Computed values

Task: estimate the r2SCAN result for FeSb₂O₆ [P4₂/mnm].
Answer: volume 11.5 A^3/atom